Computed values

ordered AlAs0.25Sb0.75 (P-43m) by LDA => computed E_g 0.69 eV
ordered PdTe1.75S0.25 (R3) by PBE => volume per atom 24.2 A^3/atom
Sc3Al2InN6 (Cm) by PBEsol => electron band mass 0.44 m_0
ilmenite-type magnesium metastannate (R-3), Ga_Mg defect, 1 in 8 by PBEsol => substitution energy 3.24 eV
In5Ag4AuSn2 (Cm) by PBE (remark: doubtful: the cell and its end members may not have kept one structure) => energy of mixing ΔE_mix (reference states: Au3Ag4In5 and Sn3Ag4In5, both in space group Cm) 22.25 meV/atom
ordered Mg0.75Cd0.25O (P4/mmm), F_O defect (site 2 of 3), under -1% of biaxial strain in the (001) plane, 1 in 16 by PBEsol => computed largest energy gap near the Fermi level 0.644 eV, computed gap between the highest occupied and lowest unoccupied levels 0.000 eV
Ru2P (Fm-3m), (111) surface, 6.3 Å film by PBEsol => work function φ 4.74 eV
wurtzite aluminium antimonide(11-20) slab (P6_3mc), 6.5 Å film by PBEsol => computed E_g 0.48 eV; vs measured: bulk AlSb (zincblende, F-43m): band gap 1.6 eV (0 K)